Simulation summary

crystal  symmetry  system  observed  theory  result
Al2MoTi3  P-3m1  -  -  DFT (r2SCAN)  lattice constant a 4.476 Å; c 5.511 Å
Pd3Au4AgSn8  P-3m1  -  -  DFT (r2SCAN)  lattice constant a 4.219 Å; c 22.54 Å
Al2CaTe4  P4/nbm  -  -  hybrid DFT (HSE06)  lattice constant a 8.120 Å; c 6.709 Å; ρ 4.538 g/cc; average nearest-neighbor distance 2.735 Å; shortest interatomic distance 2.616 Å
TlSe-type InKS2  -  -  a = 7.769, c = 6.672 Å (TlSe type, normal conditions)  DFT (r2SCAN)  lattice constant a 7.812 Å; c 6.718 Å
Al5Cu3Co  C2  substitutional Cd on the Al site (next to 4 Cu), sublattice concentration 1/20  -  DFT (PBEsol)  lattice constant a 5.654 Å; lattice constant b 5.655 Å; c 8.993 Å; doped-site bond distance d_avg, averaged over the 4 nearest neighbours 2.507 Å; volume change per atom 1.096 %
CuSr2LiO4  P4/mmm  substitutional Na on the Li site, sublattice concentration 1/4  -  DFT (r2SCAN)  lattice constant a 5.588 Å; c 3.410 Å; doped-site bond distance d_avg, averaged over the 4 nearest neighbours 2.138 Å; volume change per atom 1.609 %
Hg3STe2  C2  substitutional I on the Te site, sublattice concentration 1/8  -  DFT (r2SCAN)  lattice constant a 7.825 Å; lattice constant b 4.614 Å; c 10.20 Å; doped-site bond distance d_avg, averaged over the 2 nearest neighbours 3.022 Å; volume change per atom -0.754 %
Li2RbSbBr6  R-3  -  -  DFT (r2SCAN)  lattice constant a 6.941 Å; c 24.88 Å
β-sodium azide  -  substitutional O on the N site (4-fold site), sublattice concentration 1/39  -  DFT (r2SCAN)  lattice constant a 3.604 Å; c 15.26 Å; volume change per atom -0.284 %
ordered Mg0.25Zn0.75Se  I-42m  substitutional Ag on the Zn site (site 1 of 2), sublattice concentration 1/12  -  DFT (r2SCAN)  lattice constant a 5.712 Å; c 11.68 Å; doped-site bond distance d_avg, averaged over the 4 nearest neighbours 2.601 Å; volume change per atom 0.882 %
Y4PSe2S  P2/m  -  -  DFT (r2SCAN)  lattice constant a 6.916 Å; lattice constant b 3.997 Å; c 7.051 Å
Co2PtCu4Al3  P3m1  Zn substituting for Cu (site 4 of 4), 1 in 12  -  DFT (r2SCAN)  lattice constant a 4.068 Å; c 10.02 Å; doped-site bond distance d_avg, averaged over the 11 nearest neighbours 2.705 Å; volume change per atom 0.513 %
Ga2In2Mg7  C2/m  substitutional Pb on the In site, sublattice concentration 1/6  -  DFT (r2SCAN)  lattice constant a 7.019 Å; lattice constant b 8.498 Å; c 8.460 Å; doped-site bond distance d_avg, averaged over the 13 nearest neighbours 3.287 Å; volume change per atom 0.765 %
CuBaPS4  I-4  substitutional Zn on the Cu site, sublattice concentration 1/4  -  DFT (r2SCAN)  lattice constant a 6.774 Å; c 8.026 Å; doped-site bond distance d_avg, averaged over the 4 nearest neighbours 2.318 Å; volume change per atom 0.117 %
Zn3Cd3Se5Te  P3m1  -  -  DFT (r2SCAN)  lattice constant a 4.214 Å; c 20.85 Å
W4Mo  I4/m  -  -  DFT (r2SCAN)  lattice constant a 7.078 Å; c 3.165 Å; ρ 17.41 g/cc; average nearest-neighbor distance 2.740 Å; shortest interatomic distance 2.740 Å
Al2GeS  I-42d  -  -  DFT (r2SCAN)  lattice constant a 5.560 Å; c 11.30 Å
AlIn6As5Sb2  P1  -  -  DFT (r2SCAN)  lattice constant a 4.364 Å; lattice constant b 7.570 Å; c 13.06 Å
AlB2-type CrB2  P6/mmm  Al substituting for Cr, 12.5% Al  -  DFT (r2SCAN)  lattice constant a 2.974 Å; c 3.083 Å; doped-site bond distance d_avg, averaged over the 12 nearest neighbours 2.313 Å; volume change per atom 0.470 %
Pt4S3Se4Te  P1  N substituting for S (site 2 of 3), 1 in 6  -  r²SCAN+D3(BJ)  lattice constant a 3.672 Å; lattice constant b 6.346 Å; c 10.94 Å; doped-site bond distance d_avg, averaged over the 3 nearest neighbours 2.206 Å; volume change per atom -3.607 %
Y6ScAlN8  R-3m  -  -  DFT (r2SCAN)  lattice constant a 3.370 Å; c 65.59 Å
CaB2C2  I4/mcm  substitutional Na on the Ca site, sublattice concentration 1/8  -  DFT (r2SCAN)  lattice constant a 5.346 Å; c 7.369 Å; doped-site bond distance d_avg, averaged over the 16 nearest neighbours 2.763 Å; volume change per atom -0.287 %
NbTa2  P-3m1  -  -  DFT (r2SCAN)  lattice constant a 4.667 Å; c 2.874 Å; ρ 13.93 g/cc; average nearest-neighbor distance 2.837 Å; shortest interatomic distance 2.837 Å
Rh3Ti2Y  P4/mmm  -  -  DFT (r2SCAN)  lattice constant a 3.090 Å; c 10.36 Å; ρ 8.283 g/cc; average nearest-neighbor distance 2.687 Å; shortest interatomic distance 2.577 Å
ordered Hf0.375Zr0.625N  R-3m  substitutional Bi on the Zr site (site 3 of 3), sublattice concentration 1/10  -  DFT (r2SCAN)  lattice constant a 6.501 Å; c 15.96 Å; doped-site bond distance d_avg, averaged over the 6 nearest neighbours 2.428 Å; volume change per atom 2.306 %
Al7NAs6  R3  Mg substituting for Al (site 1 of 3), 1 in 21  -  DFT (r2SCAN)  lattice constant a 10.22 Å; c 9.563 Å; mean nearest-neighbor distance dNN of the dopant site 2.124 Å; volume change per atom 0.865 %
Ga2FeY8  C2/m  -  -  DFT (r2SCAN)  lattice constant a 18.24 Å; lattice constant b 5.001 Å; c 6.602 Å; ρ 5.198 g/cc; average nearest-neighbor distance 2.910 Å; ∠(a, c) of the conventional cell 105.9 degrees
aluminum (Al)  I4/mmm  Be on a lattice site, sublattice concentration 1/36  -  DFT (r2SCAN)  lattice constant a 2.801 Å; c 4.009 Å; doped-site bond distance d_avg, averaged over the 12 nearest neighbours 2.765 Å; volume change per atom -1.166 %
CuAgCo2  P3m1  substitutional Li on the Cu site (next to 3 Ag and 9 Cu), 16.7% Li doping  -  DFT (r2SCAN)  lattice constant a 2.623 Å; c 25.74 Å; doped-site bond distance d_avg, averaged over the 12 nearest neighbours 2.665 Å; volume change per atom 0.623 %
Ga2AuPd2  P4/mbm  substitutional Zn on the Au site, sublattice concentration 1/6  -  DFT (r2SCAN)  lattice constant a 7.149 Å; c 2.999 Å; doped-site bond distance d_avg, averaged over the 14 nearest neighbours 2.943 Å; volume change per atom -0.294 %
AgAu2PdCa4  R-3m  -  -  DFT (r2SCAN)  lattice constant a 5.095 Å; c 24.88 Å
CoPtNi2Al4  P4mm  -  -  DFT (PBEsol)  lattice constant a 2.873 Å; c 11.88 Å